{"compound": "cyclo[CCHCH(O)CHCH]* → cyclo[CCCHCH(O)CH]* + H* on Ir(100)", "method": "harmonic transition-state theory on RPBE//rev-vdW-DF2", "log10 of the forward rate constant in s⁻¹ (200 °C)": 8.7, "log10 of the forward rate constant in s⁻¹ (300 °C)": 9.5, "log10 of the forward rate constant in s⁻¹ (400 °C)": 10.1, "log10 of the backward rate constant in s⁻¹ (300 °C, per site at unit coverages)": 8.1}
{"compound": "reaction Rh(EtCp)(cod)* → Rh(cyclo[C(CHCH3)CHCHCHCH])(cod)* + H* on Rh(211) precovered with 7.9 NH per nm²", "system": "1.78 nm² cell, cod: 1,5-cyclooctadiene", "method": "harmonic transition-state theory on optB88-vdW//rev-vdW-DF2", "remark": "the same calculation in rev-vdW-DF2 missed its lab check on clean surfaces' barriers; may be too fast, as any rise to the separated fragments isn't counted", "log10 of the forward rate constant in s⁻¹ (200 °C)": 5.0, "log10 of the forward rate constant in s⁻¹ (300 °C)": 6.3, "log10 of the forward rate constant in s⁻¹ (400 °C)": 7.2}